Calculated properties

r2SCAN+rVV10 gives TbScBr3 [Pbam] (remark: 4f moments left out) a magnetic moment of 0.0 μB/atom.